- Hf3Ba2O8 (space group C2/m): HSE06 calculated min. direct gap 5.77 eV
- Y2Co2Al (space group Immm): r2SCAN mean E_vac for a set of vacancies 1.68 eV